DFT results

compound & system & method & remark & soft-mode wavenumber along a [1/cm] & soft phonon frequency for polarization along b [1/cm] & soft-mode wavenumber along c [1/cm] & relative contribution of the soft mode to the lattice dielectric constant along a & relative weight of the soft mode in the phonon part of the permittivity (E ∥ b) & soft-mode dielectric strength normalised to the sum over all polar phonons (E ∥ c) \\
\hline
hafnium-alloyed rutile TiO₂ containing 5 Hf in place of Ti per 8 formula units & one quasi-random cell, stress-free, space group Imm2, the ideal rutile cell's axes a ≤ b & DFT-PBEsol & the same calculation in r2SCAN+rVV10 missed its lab check; the cell is polar, so this may be a frozen ferroelectric's response; undoped rutile TiO2 comes out much too soft & 184 & 184 & 92 & 0.48 & 0.48 & 0.11 \\
anatase TiO2 with 1 Be for Ti and 2 Ta for Ti in 8 formula units & lowest arrangement found, stress-free, space group P1, the ideal anatase cell's axes a ≤ b & DFT (LDA) & the same calculation in r2SCAN+rVV10 missed its lab check; the cell is polar, so this may be a frozen ferroelectric's response & 217 & 249 & 386 & 0.16 & 0.26 & 0.13 \\
perovskite-structured LaAlO₃ & (001) film at +1% biaxial strain, space group Imma, pseudocubic axes a ≤ b & DFT-PBEsol & the same calculation in r2SCAN+rVV10 missed its lab check; r2SCAN+rVV10 missed a lab check of how strain shifts anatase's soft mode & 155 & 155 & 172 & 0.47 & 0.47 & 0.79 \\
rutile TiO₂ with 1 Ti replaced by Al and 1 by Sb in a supercell of 16 formula units & lowest arrangement found, stress-free, space group Fmm2, the ideal rutile cell's axes a ≤ b & DFT-PBEsol & the same calculation in r2SCAN+rVV10 missed its lab check; the cell is polar, so this may be a frozen ferroelectric's response; undoped rutile TiO2 comes out much too soft & 47 & 47 & 52 & 0.39 & 0.39 & 0.60 \\
BaTiO₃ (perovskite, 8 f.u. cell, 3 Zr in place of Ti) & one quasi-random cell, stress-free, space group Cm, pseudocubic axes a ≤ b ≤ c & DFT-PBEsol & the same calculation in r2SCAN+rVV10 missed its lab check; the cell is polar, so this may be a frozen ferroelectric's response & 130 & 116 & 116 & 0.44 & 0.25 & 0.25 \\
perovskite SrTiO3 with 1 Ta for Ti and 1 N for O in 8 formula units & lowest arrangement found, stress-free, space group P1, pseudocubic axes a ≤ b ≤ c & DFT (LDA) & the same calculation in r2SCAN+rVV10 missed its lab check; the cell is polar, so this may be a frozen ferroelectric's response; omits the quantum motion that keeps real SrTiO3 non-polar & 40 & 40 & 105 & 0.24 & 0.22 & 0.25 \\
rutile cell of 8 TiO₂ formula units with 2 Ti replaced with Ga and 1 O atom removed & lowest arrangement found, (110) film clamped to the lattice of RuO2, space group P1, the ideal rutile cell's axes a ≤ b & DFT (LDA) & the same calculation in r2SCAN+rVV10 missed its lab check; for one orientation of the dopants; the cell is polar, so this may be a frozen ferroelectric's response; r2SCAN+rVV10 missed a lab check of how strain shifts anatase's soft mode; undoped rutile TiO2 comes out much too soft & 76 & 85 & 121 & 0.17 & 0.36 & 0.29 \\
perovskite SrTiO3 with 1 Si for Ti in 8 formula units & stress-free, space group R-3, pseudocubic axes a ≤ b ≤ c & r²SCAN+rVV10 & this method missed its lab check; omits the quantum motion that keeps real SrTiO3 non-polar & 74 & 74 & 74 & 0.24 & 0.24 & 0.24 \\
rutile TiO2 with 2 Al for Ti and 1 O vacancy in 16 formula units & lowest arrangement found, (001) film at -1% biaxial strain, space group Fmm2, the ideal rutile cell's axes a ≤ b & r²SCAN+rVV10 & this method missed its lab check; the rutile cell can't hold a distortion that may lower it; functionals disagree on whether it's polar; the cell is polar, so this may be a frozen ferroelectric's response; r2SCAN+rVV10 missed a lab check of how strain shifts anatase's soft mode; undoped rutile TiO2 comes out much too soft & 87 & 87 & 51 & 0.36 & 0.36 & 0.66 \\
SrTiO₃ (perovskite, 4 f.u. cell, 3 Ba in place of Sr) & lowest arrangement found, (001) film clamped to the lattice of SrVO3, space group P4mm, pseudocubic axes a ≤ b & DFT (LDA) & the same calculation in r2SCAN+rVV10 missed its lab check; functionals give different forms of the perovskite cell; for one orientation of the dopants; the cell is polar, so this may be a frozen ferroelectric's response; r2SCAN+rVV10 missed a lab check of how strain shifts anatase's soft mode; omits the quantum motion that keeps real SrTiO3 non-polar & 186 & 186 & 173 & 0.15 & 0.15 & 0.48 \\
Ga-substituted SrTiO₃ perovskite (2 Ga replacing Ti, 1 O vacancy, 4-f.u. cell) & lowest arrangement found, stress-free, space group Amm2, pseudocubic axes a ≤ b ≤ c & r²SCAN+rVV10 & this method missed its lab check; omits the quantum motion that keeps real SrTiO3 non-polar & 106 & 95 & 116 & 0.12 & 0.51 & 0.29 \\
rutile TiO2 with 1 Al for Ti and 1 F for O in 16 formula units & lowest arrangement found, stress-free, space group Cm, the ideal rutile cell's axes a ≤ b & r²SCAN+rVV10 & this method missed its lab check; the cell is polar, so this may be a frozen ferroelectric's response; undoped rutile TiO2 comes out much too soft & 73 & 73 & 70 & 0.21 & 0.21 & 0.39 \\